Calculated properties

| formula | space group | functional | remark | net magnetic moment μ [μB/atom] |
|---|---|---|---|---|
| ZnAlON | P3m1 | r2SCAN meta-GGA | - | 0.00 |
| Li₃Zn₂Ga₉ | Immm | r2SCAN meta-GGA | - | 0.00 |
| Sc4Ag3In | R-3m | r2SCAN meta-GGA | - | 0.00 |
| LaZn5 | P6/mmm | r2SCAN meta-GGA | - | 0.00 |
| Na₃InO₃ | P2₁/c | r2SCAN meta-GGA | - | 0.00 |
| Hf23TiN12 | Pmm2 | r2SCAN meta-GGA | - | 0.00 |
| lithium nickel orthosilicate | Pmn2₁ | r²SCAN+U | - | 0.00 |
| VAu₇ | Fm-3m | r²SCAN+rVV10 | - | 0.43 |
| MgZnTi2O6 | R3 | r2SCAN meta-GGA | - | 0.00 |
| indium(III) phosphide | - | HSEsol | - | 0.00 |
| Ba2MnGe2O7 | P-421m | r²SCAN+U | - | 0.00 |
| Sc2Ir3Al | P-3m1 | r2SCAN meta-GGA | - | 0.00 |
| IrNb₁₅S₃₂ | P1 | r2SCAN meta-GGA | the magnetic order is undecided | 0.00 |
| V6FeAl | Pm-3 | r2SCAN meta-GGA | - | 0.08 |
| manganese gallium sulfide | I-4 | r²SCANh | - | 0.00 |
| Pd5Al6 | Immm | r2SCAN meta-GGA | - | 0.00 |
| Y4C2Se | R-3m | rev-vdW-DF2 | - | 0.00 |
| Na₃InS₃ | C2/c | r2SCAN meta-GGA | - | 0.00 |
| Fe₂IrB₂ | P4/mbm | r2SCAN meta-GGA | - | 0.00 |
| AgAsSe₂ | R-3m | r2SCAN meta-GGA | - | 0.00 |
| pre-perovskite PbTiO3 | I4/m | HSE06 hybrid DFT | - | 0.00 |
| Y₂Ga₇ | P-3m1 | r2SCAN meta-GGA | - | 0.00 |
| SrCd2P2 | P-3m1 | r2SCAN meta-GGA | - | 0.00 |
| La₂Ni₂Ag | Immm | r²SCAN+rVV10 | - | 0.00 |